Calculated properties

With HSE06+SOC, we obtain for electron transport in Ca4N4Si [P21/c] a Seebeck coefficient at 600 K (doping 1e+21 per cm³) of -30 μV/K.

Calculations on a vertical PbI2/PtSSe heterostructure of monolayers with r2SCAN+rVV10 with HSE06 band edges yield an electron barrier from the lower sheet into the upper of -0.443 eV.

With r2SCAN+SOC, we obtain for Mn3Pt12Zr [P4/mmm] a magnetic anisotropy constant of -0.27 MJ/m³ and a magnetic anisotropy energy of -0.14 meV per magnetic atom.

Calculations on a VSe2 contact to ML Bi2Se3 with r2SCAN+rVV10 yield a change of vacuum level on adding the sheet of -0.043 eV.

With r2SCAN with HSE06 band edges, we obtain for the point defect Mo_V in O4ScV [Cmcm] (under the most favorable growth conditions for the defect) (remark: further charges may be stable) a formation energy with Fermi level at valence band top (charge +1) of -2.93 eV and a formation energy with Fermi level at valence band top (charge 0) of 0.86 eV.

Calculations on the point defect O_i in alpha-O6P2Zn with r2SCAN with HSE06 band edges (remark: further charges may be stable) yield a transition level above valence band (+2/+1) of 0.28 eV.

Calculations on BNaO8S2 [P2/c] (calculated at 300 K) with r2SCAN yield a lattice thermal conductivity of 1.5 W/(m K), an isotopically pure lattice thermal conductivity of 1.5 W/(m K), a lattice thermal conductivity in 100 nm grains of 1.4 W/(m K), a lattice thermal diffusivity of 0.78 mm²/s and a heat capacity weighted anharmonic linewidth percent of frequency of 3.9.

Calculations on LiPu2N3 [Immm] with r2SCAN yield a formation energy of -1.30 eV/atom.

With r2SCAN+rVV10, we obtain for IrNSr2 [I-42d] a daylight through a 10 nm film of 47 %.

Calculations on the 193Ir Mössbauer resonance in BrCl5Cs2Ir [I4mm] with r2SCAN+rVV10 yield a quadrupole splitting (Ir) of 5.46 mm/s, a field gradient Vzz (Ir) of 34.5 ×10²¹ V/m² and a field gradient's asymmetry (Ir) of 0.40.

Calculations on AuCa2Ni [Amm2] with r2SCAN yield a quadrupole coupling size (Au) of 225 MHz and a highest NQR line (Au) of 121 MHz.

Calculations on Br on F's site in La2NBr2F [Ibam] (in the growth that favours it most) with r2SCAN with HSE06 band edges yield a formation energy with Fermi level at valence band top (charge 0) of 1.48 eV.

With r2SCAN with HSE06 band edges, we obtain for Bi on V's site in tetragonal scheelite BiVO4 [I41/a] (in the growth that favours it most) (remark: further charges may be stable) a formation energy with Fermi level at valence band top (charge 0) of 1.96 eV, a formation energy with Fermi level at valence band top (charge -1) of 3.69 eV and a formation energy with Fermi level at valence band top (charge -2) of 5.22 eV.

Calculations on the 197Au Mössbauer resonance in Al9Au4Y11 [Cmmm] with r2SCAN yield a quadrupole splitting (Au) of 2.55 mm/s, a field gradient Vzz (Au) of 23.4 ×10²¹ V/m² and a field gradient's asymmetry (Au) of 0.40.

Calculations on Al2Fe7 [P-3m1] with r2SCAN+SOC yield a magnetic anisotropy constant of 0.78 MJ/m³, a magnetic anisotropy energy of 0.076 meV per magnetic atom, a magnetic anisotropy field of 1.1 T, a magnetic hardness parameter of 0.53 and a bound on the energy product of 687 kJ/m³.

With r2SCAN, we obtain for AgO24P6Sn4 [P-1] (calculated at 300 K) a frequency below which heat is carried in 100 nm grains (90%) of 189 cm-1.